Calculated properties

PET-OMat-S (machine-learned potential) gives Al1 Cu1 Pt1 (Imm2) a cell volume per atom of 13.8 Å3/atom.